Simulation summary

HSE06 predicts that La₅In₃(100) [I4/mcm, #140] (slab thickness = 12.7 Å) has a N(E) within ~0.2 eV of EF of 0.849 states/eV per atom. PBEsol predicts that ordered Sr₀.₅Ca₁.₅Zn(110) [P4/mmm, #123] (slab thickness = 10.5 Å) (remark: doubtful) has a N(E) within ~0.2 eV of EF of 0.977 states/eV per atom. HSE06 predicts that the (100) surface of CaNiSiGe2 [I4mm] (6.3 Å film) (remark: doubtful) has a N(E) within ~0.2 eV of EF of 0.355 states/eV per atom. r2SCAN gives Pt₄NiCu₄(001) [I4/mmm, #139] (slab thickness = 7.3 Å) a N(E) within ~0.2 eV of EF of 0.970 states/eV per atom.